SnGeSi2O8 [C2, No. 5], (100) biaxial strain, ε = +1.2%; DFT-LDA (remark: doubtful: it relaxed to a cell whose proportions differ from the given one's by over 8%); electron band mass 0.53 mₑ